Calculated properties

The band of the bend of OH bonded to Si (mixed with the Si-O stretch of OH bonded to Si; the lower in wavenumber of 2 such; 3 modes per cell) at the reacting site after the step Hf-O-H* + TiCl4 → Hf-O-TiCl3* + HCl (earlier: HfCl4 binds at O-H and loses Cl as HCl, then H2O replaces the grafted group's Cl with OH, releasing HCl (three times)) on α-cristobalite SiO₂(101) surface with 4.9 single silanol groups per nm² (1.6 nm² supercell) was studied in rev-vdW-DF2 (remark: such values missed their lab check in r2SCAN+rVV10; the product may have lower forms), where its harmonic wavenumber (intensity-weighted mean) equals 870 cm-1.